DFT-HSE06 run on rhombohedral CuRuW₂Nb₄ (R3̄m), neutral W vacancy defect, periodic cell with 32 atoms finished: density of states within about 0.4 eV of the Fermi level = 0.458 states/eV per atom
rev-vdW-DF2 run on Sr2Ir2InSi (P4mm) finished: density of states within about 0.4 eV of the Fermi level = 0.482 states/eV per atom
vdW-DF run on Nb3SnC (Cmcm) finished: density of states within about 0.4 eV of the Fermi level = 0.600 states/eV per atom
DFT-PBEsol run on orthorhombic Pd₂LaSbP (Cmme), Li-on-Pd substitution (5-fold site), 1 of 12 replaced finished: density of states within about 0.4 eV of the Fermi level = 0.413 states/eV per atom
DFT (LDA) run on tetragonal Cu₂AgI₄ (I4̄) finished: density of states within about 0.4 eV of the Fermi level = 0.751 states/eV per atom
DFT (LDA) run on cubic AgPdSrBa (F4̄3m), neutral Sr vacancy defect, periodic cell with 32 atoms finished: density of states within about 0.4 eV of the Fermi level = 0.463 states/eV per atom
vdW-DF3-opt1 run on TiCu2Sb (P4/mmm) finished: density of states within about 0.4 eV of the Fermi level = 0.497 states/eV per atom
rVV10 run on triclinic Pd₂SeTeS₂ (P1) finished: density of states within about 0.4 eV of the Fermi level = 0.246 states/eV per atom
BEEF-vdW run on Mn3FeNi12 (Cmmm) finished: density of states within about 0.4 eV of the Fermi level = 0.892 states/eV per atom, spin polarisation near the Fermi level = -12.61 %, largest spin moment on one atom = 3.339 μB
DFT-HSE06 run on cubic GaAuBa (P2₁3) finished: density of states within about 0.4 eV of the Fermi level = 0.301 states/eV per atom
DFT-r2SCAN run on Mg4Hf3ZrRh4Ga4 (P-43m) finished: density of states within about 0.4 eV of the Fermi level = 0.420 states/eV per atom, energy of mixing from MgHfRhGa and MgZrRhGa in the F-43m structure = -0.520 meV/atom
DFT-r2SCAN run on Sr4SbP2 (I-42d) finished: density of states within about 0.4 eV of the Fermi level = 0.784 states/eV per atom
DFT-r2SCAN run on CaIrAl4Si2 (P4/mmm), Ni substituting for Si, 1 in 8 finished: density of states within about 0.4 eV of the Fermi level = 0.270 states/eV per atom
r2SCAN+rVV10 run on rhombohedral Ni₃Pt₂Co₂ (R3̄m) finished: density of states within about 0.4 eV of the Fermi level = 1.034 states/eV per atom, spin polarisation near the Fermi level = -70.97 %, largest spin moment on one atom = 2.069 μB
vdW-DF2 run on trigonal TaHfSe₃Te (P3m1), As-on-Te substitution, 1 of 4 replaced finished: density of states within about 0.4 eV of the Fermi level = 0.369 states/eV per atom
r2SCAN+rVV10 run on tetragonal Sc₄CNO₂ (I4/mmm), neutral C vacancy defect, periodic cell with 40 atoms finished: density of states within about 0.4 eV of the Fermi level = 0.217 states/eV per atom